DFT results

[r2SCAN+rVV10] MoSnSe4 [P-3m1, No. 164] (remark: doubtful: it includes the strain energy of another functional's geometry): ΔE_f = -0.4 eV atom⁻¹